DFT results

| crystal | symmetry | case | functional | strain normal to the (110) plane [%] |
|---|---|---|---|---|
| TmMn2Ge2 | I4/mmm, no. 139 | +1.5% (110) biaxial strain | DFT (PBEsol) | -0.723 |
| CaPdBN | P4/nmm | +3% biaxial strain in the (110) plane | DFT (r2SCAN) | -1.321 |
| PbSiGe6 | I-4, no. 82 | -0.75% (110) biaxial strain | DFT (r2SCAN) | 0.358 |
| MgCdSc3Ag | I4/mmm, no. 139 | -2% (110) biaxial strain | DFT (r2SCAN) | 2.448 |
| Nb7Sn | I4/mmm, no. 139 | +1.2% (110) biaxial strain | DFT (r2SCAN) | -1.383 |
| TaPd7 | I4/mmm | -1.5% biaxial strain in the (110) plane | DFT (r2SCAN) | 1.415 |
| HfZr2Mg3 | I4/mmm, no. 139 | -3% (110) biaxial strain | DFT (r2SCAN) | 5.058 |
| Al2GaP2As | I4mm, no. 107 | +1.5% (110) biaxial strain | DFT (r2SCAN) | -0.942 |
| Ta5Ga3 | I4/mcm, no. 140 | +1.6% (110) biaxial strain | DFT (r2SCAN) | -0.966 |
| Cu9In2Ge | P4/mmm | -1% biaxial strain in the (110) plane | DFT (r2SCAN) | 0.928 |
| RhSn2 | I4/mcm | +1% biaxial strain in the (110) plane | DFT (r2SCAN) | -0.781 |
| K4Cd4As2BiSb | I4mm, no. 107 | -3.6% (110) biaxial strain | hybrid DFT (HSE06) | 1.787 |